Calculated properties

Q: What does r²SCAN+U give for monoclinic MgTiO$_{2}$ (No. 5)?
A: The shear modulus μ is 101 GPa and the E-modulus is 252 GPa.

Q: What does r²SCAN give for the (110) face of cubic Cs$_{2}$InSbCl$_{6}$ (No. 225)?
A: The surface energy γ is 0.13 J/m^2.

Q: What does r²SCAN give for monoclinic Cu$_{5}$Si$_{3}$ (No. 12)?
A: The density is 6.36 g/cm^3, the signed distance to the hull of all other phases (positive above) is 58 meV atom⁻¹, the E$_{coh}$ is 4.19 eV/atom and the Fermi-level density of states is 0.24 per eV per atom.

Q: What does r²SCAN give for rhombohedral Ga$_{3}$WN$_{5}$ (No. 160)?
A: The average volume per atom is 11.1 Å^3/atom.

Task: estimate the the RPA on formation and cohesion (on r²SCAN's orbitals) result for cubic TaV$_{2}$In (No. 225) (remark: from fcc In).
Answer: random-phase-approximation (RPA) formation energy 0.11 eV/atom

Task: estimate the r²SCAN with spin-orbit coupling in second variation result for MoMn4OsZn2C (Pmmm).
Answer: orbital magnetic moment of the most magnetic atom (r2SCAN) 0.035 μB

Task: estimate the r²SCAN result for tetragonal Fe$_{4}$NiRh (No. 123).
Answer: density 8.72 g/cm^3, signed distance to the hull of all other phases (positive above) 45 meV atom⁻¹, E$_{coh}$ 4.89 eV/atom and Fermi-level density of states 0.86 per eV per atom

Task: estimate the r²SCAN+rVV10 result for monoclinic BiCu$_{4}$O$_{3}$ (No. 13) (NM calculation).
Answer: average volume per atom 13.1 Å^3/atom

Q: What does r²SCAN give for rhombohedral K$_{4}$HfTi$_{3}$Te$_{8}$ (No. 166) (remark: the magnetic order is undecided)?
A: The total magnetic moment per atom is 0.25 μ_B/atom.

Task: estimate the HSE result for rhombohedral ZnGe(NH$_{3}$)$_{2}$(NH)S$_{2}$ (No. 146).
Answer: calculated band gap 3.08 eV

Task: estimate the HSE result for trigonal Cs$_{2}$Fe$_{2}$HfO$_{3}$(PO$_{4}$)$_{2}$ (No. 150).
Answer: calculated band gap 4.58 eV

Q: What does r²SCAN+rVV10 give for triclinic BiNb$_{2}$O$_{7}$ (No. 1)?
A: The calculated band gap is 1.65 eV.

Task: estimate the GGA-PBEsol result for hexagonal TiTaNb$_{3}$Te$_{2}$Se$_{6}$ (No. 194).
Answer: average volume per atom 20.7 Å^3/atom

Task: estimate the r²SCAN+rVV10 result for trigonal MnZrSe$_{3}$ (No. 162).
Answer: density 5.55 g/cm^3, signed distance to the hull of all other phases (positive above) 41 meV atom⁻¹ and E$_{coh}$ 4.78 eV/atom

Q: What does HSE give for orthorhombic SrMnO$_{2}$ (No. 33)?
A: The calculated min. direct gap is 2.75 eV.

Q: What does r²SCAN+rVV10 give for monoclinic Al$_{2}$Te$_{2}$S (No. 9)?
A: The average volume per atom is 28.8 Å^3/atom.

Q: What does r²SCAN+U give for Sr2TiTaO6 (P21/c)?
A: The shear modulus μ is 70 GPa and the E-modulus is 185 GPa.

Q: What does r²SCAN give for cubic Hf$_{2}$Ti$_{3}$Co$_{8}$In$_{3}$ (No. 221)?
A: The B$_{0}$ is 151 GPa.

Q: What does r²SCAN+rVV10 give for orthorhombic CoZnPF (No. 36)?
A: The ΔH$_{f}$ is -1.19 eV/atom.

Task: estimate the r²SCAN+U result for Mg3V2O5 (P21/m).
Answer: total magnetic moment per atom 0.00 μ_B/atom

Task: estimate the r²SCAN+rVV10, Reuss's bound at 300 K result for Th3SbAs3 (P213).
Answer: bulk modulus in the Reuss approximation at T = 300 K from the r2SCAN meta-GGA 94.1 GPa

Task: estimate the r²SCAN result for rhombohedral Ca$_{3}$N$_{2}$ (No. 155) (remark: without LO-TO splitting).
Answer: highest-frequency Γ mode without LO–TO splitting 393 cm^-1

Task: estimate the r²SCAN+U result for NiFeHTeO6 (P21).
Answer: average volume per atom 9.9 Å^3/atom

Q: What does r²SCAN give for tetragonal ThCoSn (No. 129)?
A: The total magnetic moment per atom is 0.42 μ_B/atom.

Task: estimate the r²SCAN result for tetragonal BaGa$_{4}$ (No. 139).
Answer: density 6.18 g/cm^3, signed distance to the hull of all other phases (positive above) -121 meV atom⁻¹, E$_{coh}$ 3.19 eV/atom and Fermi-level density of states 0.25 per eV per atom

Q: What does r²SCAN give for rhombohedral Rb$_{3}$Ba$_{7}$Ni$_{5}$Ir$_{5}$O$_{30}$ (No. 160)?
A: The ΔH$_{f}$ is -1.69 eV/atom.

Task: estimate the HSE result for orthorhombic ZnSiO$_{3}$ (No. 69).
Answer: calculated min. direct gap 5.49 eV

Q: What does r²SCAN give for hexagonal W$_{2}$Mo$_{6}$OsC$_{9}$ (No. 189)?
A: The B$_{0}$ is 382 GPa.

Task: estimate the r²SCAN+U result for hexagonal FeF$_{3}$ (No. 176).
Answer: density 3.51 g/cm^3 and signed distance to the hull of all other phases (positive above) 78 meV atom⁻¹
In the lab, FeF3 (D0_12, R-3c) shows a density of 3.52 g/cm³.

Task: estimate the r²SCAN result for rhombohedral MgSnN$_{2}$ (No. 166).
Answer: shear modulus μ 131 GPa and E-modulus 315 GPa

Task: estimate the r²SCAN+U+rVV10 result for triclinic Cu$_{3}$Re$_{2}$O$_{10}$ (No. 2).
Answer: ΔH$_{f}$ -1.27 eV/atom

Task: estimate the r²SCAN+U result for trigonal Fe$_{8}$Ti$_{3}$O$_{18}$ (No. 143).
Answer: total magnetic moment per atom 0.00 μ_B/atom